Computed values

With r2SCAN+rVV10, we obtain for Im-3m Nb(110) on Fm-3m PtSn2(110) a work per unit area to separate the interface into two free surfaces of 3.31 J m-2, a minimum distance across the interface d_min of 2.80 Å and a ΔΦ (Nb relative to PtSn2) of 0.253 eV.
With r2SCAN+rVV10, we obtain for cubic RbF(100) on cubic Rb2Se(110) a work per unit area to separate the interface into two free surfaces of 0.271 J m-2, a minimum distance across the interface d_min of 2.89 Å and an interfacial dipole shift of -0.794 eV.
With r2SCAN+rVV10, we obtain for Cmcm Nb2B3(010) on P42/mnm MgF2(100), fit 2 (remark: this method failed a lab check: work of separation) a work per unit area to separate the interface into two free surfaces of 0.873 J m-2.
Calculations on Fm-3m ZrO2(110) on R-3 ZnTiO3(10-14) with r2SCAN+rVV10 yield a work per unit area to separate the interface into two free surfaces of 1.91 J m-2, a minimum distance across the interface d_min of 1.88 Å and an interfacial dipole shift of -1.36 eV.